Simulation summary

compound, case, functional, remark, Bader charge of O (ground state) [e]
"hydroxylated monoclinic HfO2(-111), with 2.3 terminal OH and 2.3 bridging OH per nm²", "surface O atom (bonded to 3 Hf, and to Co of the adsorbate; 1.3 Å below the adsorbate-free surface's top heavy atom) beside the adsorbed product of the step O-H* + CoCp2 → O-Co(C5H5)* + CpH, coverage 0.76 per nm²", r2SCAN on r2SCAN+rVV10 geometries, the product may have lower forms, -1.30